an antiparallel bilayer of PtSe2 in AbC AcB stacking, sites lettered from the bottom, anions in capitals, doped by two symmetric gates, carriers at 300 K, atoms held fixed, steps are vacuum above minus below, each extrapolated to the plane midway between the outermost atoms by DFT-LDA (remark: the same calculation in r2SCAN+rVV10 missed its lab check) => electrostatic potential step at n_e = 3×10¹³ cm⁻² 97.4 mV